Simulation summary

Compound	Symmetry	System	Method	Remark	Result
(101) surface of α-cristobalite SiO2 with a single-silanol density of 4.9 nm⁻²	-	S atom (in Br2HHfS; bonded to H and Hf; accepting an H bond from O) of the adsorbed product of the step O-HfBr3* + H2S → O-HfBr2(SH)* + HBr (earlier: HfBr4 binds at O-H and loses Br as HBr), adsorbed at a surface density of 0.61 × 10¹⁴ per cm²	r²SCAN ΔSCF on r²SCAN+rVV10 geometries	not checked against measurements; the product may have lower forms	XPS chemical shift of S 2p3/2 vs. S bonded to 2 H in H2S(g) -2.29 eV; initial-state term of ΔE_B(S 2p3/2) relative to S attached to 2 H in H2S gas -0.34 eV; final-state effect on the S 2p3/2 core-electron binding energy shift from S bonded to 2 H in gaseous H2S -1.95 eV
a-Si3N4 slab terminated by NH2 (4.3 nm⁻²) and NH (4.3 nm⁻²)	-	reaction [C2H3O2]* + Ru(EtCp)2 → EtCp* + [C2H3O2]Ru(EtCp) (Ru(EtCp)2 = bis(ethylcyclopentadienyl)ruthenium) at a full inhibitor layer of acetic acid (bound by AcOH + NH2* → C2H3O2* + NH3; 4.3 per nm²), 1.16 nm² supercell, gas pressure 10 Pa	transition-state theory on HSE06-D3(BJ)//r²SCAN+rVV10	not checked against measurements; from a constrained structure, not a true saddle; its edge-sharing tetrahedra may be unusually reactive; one patch of a glass that a learned potential made; the slab has a lower form; with estimated vibrations	log10 of the rate constant from the adsorbed state in s⁻¹ at 250 °C -45.7
gaseous AlMe(SMe)	-	name: (methanethiolato)(methyl)aluminium	ωB97M-V//ωB97X-D3(BJ)	-	ΔE_relax (cation, neutral geometry → cation geometry) -0.84 eV; E(anion, optimized) − E(anion, neutral geometry) -0.38 eV
diamond cubic elemental silicon	Fd-3m, no. 227	substitutional Re atom, lowest formation energy configuration for each q	DD-r²SCAN	-	relaxation volume ΔV_rel of the 0 charge state 1.9 Å^3; lowest (most negative or least positive) strain derivative of the formation energy among defect orientations, (001) biaxial tension, q = 0 -24 meV/%; max. slope of formation energy vs. (001) biaxial tensile strain across orientational variants of the defect, charge 0 3 meV/%; strain derivative of the defect formation energy for uniaxial stress along [110] (tensile strain positive), charge state 0, minimum over defect orientations -11 meV/%; dE_f/dε for uniaxial stress ∥ [110] (ε > 0 in tension, q = 0, max. over orientations) 1 meV/%
the reaction Ir(acac)3(g) + 6 HCHO(g) → Ir(s) + 9/2 C2H4(g) + 12 CO(g) + 15/2 H2(g)	-	acac: acetylacetonate	ωB97M(2) with measured sublimation enthalpies	the same calculation in ωB97M-V missed its lab check	change in enthalpy on reaction, ΔH, at 298 K 7.39 eV
hydrogenated amorphous silicon nitride (a-SiN:H, 20 at.% H, Si44N62H26 supercell)	-	one NO molecule, bottleneck geometry for a single cell: centre to nearest atom of the empty glass 1.28 Å, shortest guest–glass separation O···H 2.04 Å	rev-vdW-DF2 on r²SCAN+rVV10 geometries	not checked against measurements; the glass is a bond-switching model; the search can miss sites where the gas takes an electron or reacts; for the intact gas, which may also react with the glass; the gas reacts beyond the saddle	activation energy of permeability (peak of the lowest-barrier path across the glass, gas-phase reference) 2.57 eV; diffusion barrier (highest point on the lowest-barrier path through the glass, relative to the lowest-energy site) 3.05 eV
CH3NH2(a) → CH3(a) + NH2(a) at the Si-terminated Mo3Si(110) surface	-	-	RPBE//rev-vdW-DF2	not checked against measurements	ΔE of reaction with adsorbates at infinite separation -0.45 eV
Si-terminated IrSi(011) slab (axes b < a < c) carrying adsorbed H2O	-	-	detailed balance with unit sticking on rev-vdW-DF2	this method missed its lab check on binding energies	log10 k_des (s⁻¹) at 200 °C 8.5; log10 k_des (s⁻¹) at 300 °C 9.6; log10 k_des (s⁻¹) at 400 °C 10.4
anatase TiO2 co-doped with 2 In and 1 Mo on Ti sites per 8 formula units	-	lowest-energy configuration found, zero stress, space group P1	r²SCAN+rVV10	not checked against measurements	mean titanium–ligand distance 1.939 angstrom; effective coordination number (ECN) of titanium 5.7; mean indium–ligand distance 2.132 angstrom; effective coordination number (ECN) of indium 5.9; mean molybdenum–ligand distance 1.890 angstrom; effective coordination number (ECN) of molybdenum 5.5
amorphous InGaZnO_x (In/Ga/Zn molar ratio 1/3/6)	-	Zn atom (bonded to 4 O and 1 H; to 5 O without the defect; 2.07 Å from the defect) at an O vacancy holding one H (charge +1; as H on metal; the missing O was bonded to 1 Ga and 3 Zn; nearest metals Ga at 1.7 Å, Zn at 2.1 Å, Zn at 2.4 Å, Zn at 2.8 Å and Zn at 3.3 Å)	r²SCAN	such values missed their lab check; a learned potential made the glass	⁶⁷Zn quadrupolar coupling constant C_Q 28.4 MHz; asymmetry parameter of the nuclear quadrupole interaction 0.63
cubic wolfram (W)	Pm-3n, no. 223	bound vacancy–oxygen pair, lowest in energy of the symmetry-distinct W sites, O–W coordination number 4	r²SCAN	not checked against measurements	binding energy of interstitial oxygen to the vacancy excluding ZPE (positive for attraction) 1.74 eV; ZPE-corrected binding energy of interstitial oxygen to the vacancy (positive for attraction) 1.77 eV
dissociative electron attachment to gas-phase SOF yielding SF⁻ + O	-	-	PBE0-D3(BJ)//ωB97X-D3(BJ)	not checked against measurements	reaction threshold energy from thermochemistry at 0 K 3.26 eV
amorphous InGaZnO_x (In/Ga/Zn molar ratio 10/1/1)	-	O atom (bonded to 3 In and 1 Zn; 1.89 Å from the defect) at interstitial H (charge -1; as a hydroxyl; nearest metals Zn at 2.3 Å, Ga at 2.4 Å, In at 2.6 Å, In at 2.6 Å and In at 2.9 Å)	r²SCAN	not checked against measurements; a learned potential made the glass; it may ionize in a larger cell; metals trap two of the electrons, and in HSE06 such forms are almost never as stable as charge +1; includes a lasting rearrangement of the glass; without the cell's charged background, about 0.2 eV higher per unit of positive charge; with the core hole its sign may differ	initial-state O 1s binding energy relative to the average for oxygen in the defect-free film 0.07 eV; initial-state O 1s core-level shift (CLS) from the same atom's binding energy in the pristine structure 0.38 eV
pristine Mo(110)	-	reaction [C4H4N]* + MoO2Cl2 → Cl* + [C4H4N]MoO2Cl* at a full inhibitor layer of pyrrole (bound by pyrrole → C4H4N* + ½ H2; 4.6 per nm²), cell footprint 1.54 nm²	rev-vdW-DF2//r²SCAN+rVV10	not checked against measurements	reaction energy to the adsorbed products, relative to the separated reactants -0.34 eV
amorphous InGaZnO_x (In/Ga/Zn molar ratio 3/1/1)	-	O atom (bonded to 1 In and 2 Zn at 1.90 to 2.11 Å), non-defective cell, melt-quench realization 3	r²SCAN with semicore states	such values missed their lab check; a learned potential made the glass	oxygen-17 quadrupolar coupling C_Q 3.20 MHz
YAl3N4	Cm	Cr on Y's site, an ordered alloy	DD-RSH-CAM	less sure for a partly filled d or f shell; this method missed its lab check	ε(0/1+) − E_v 2.17 eV; E_c − ε(0/1+) 2.10 eV; ε(1-/0) − E_v 3.49 eV; E_c − ε(1-/0) 0.78 eV